| compound | space group | case | theory | remark | formation energy [eV/atom] | experiment |
|---|---|---|---|---|---|---|
| Ag2AlGaSe4 | I-4 | - | r2SCAN | - | -0.6 | - |
| ZnS | P3m1 | - | r2SCAN | - | -1.0 | ZnS (sphalerite, F-43m): formation enthalpy = -202.9 kJ/mol (298 K) |
| TaMoAuAl5 | Pmm2 | - | r²SCAN-L | - | -0.3 | - |
| Nb5S2 | I4/mmm | - | optB88-vdW | doubtful: it includes the strain energy of another functional's geometry | -0.6 | - |
| LaTa3O9 | Pnma | - | MACE-MPA-0+D3(BJ) (machine-learned potential) | - | -3.2 | - |
| Ir3NiGe4 | Pm | - | LDA | doubtful: it includes the strain energy of another functional's geometry | -0.3 | - |
| Sc3AsSeS | Imm2 | - | MS-B86bl | - | -1.6 | - |
| PTlF6 | R-3 | - | PBEsol | - | -2.5 | - |
| ordered Zr0.75Ti0.25Se2 | Cmmm | - | HSE06 | - | -1.3 | - |
| Co2O | Pnnm | - | MS0 | doubtful: the cell isn't fully relaxed | -0.4 | - |
| La2Ni4ZnGa3 | P-4m2 | - | LDA | doubtful: it includes the strain energy of another functional's geometry | -0.5 | - |
| Hf4Pt3Ag | Pm | - | r2SCAN | - | -0.9 | - |
| Li3SbTe4 | Cmmm | - | HSE06 | doubtful: it includes the strain energy of another functional's geometry | -0.5 | - |
| Y3Cu4As4 | Immm | - | PET-OMat-S (machine-learned potential) | - | -0.7 | - |
| ordered Ta0.5Nb0.5C | P-6m2 | - | HSE06 | - | -0.6 | - |
| Pt2NiZn | Pmmm | ferromagnetic configuration | LDA | doubtful: it includes the strain energy of another functional's geometry | -0.3 | - |
| RuNiAl2 | P4/mmm | - | PBEsol | - | -0.7 | - |
| W2MoSi2 | P4/mbm | - | PBEsol | - | -0.1 | - |
| Ru5Al6 | Immm | - | PET-OMat-S (machine-learned potential) | - | -0.6 | - |
| Cr6AlP | Pm-3 | - | HSE06 | - | 0.6 | - |
| HfZr2MoN4 | C2 | - | PBEsol | - | -1.5 | - |
| Ti2SnS4Te2 | Cm | - | rVV10 | - | -0.8 | - |
| Ta2Fe3Ni4 | C2/m | - | mBEEF | doubtful: it includes the strain energy of another functional's geometry | -0.1 | - |
| Zn4Sn2Te3Se3 | C2/m | - | AM05 | doubtful: it includes the strain energy of another functional's geometry | -0.3 | - |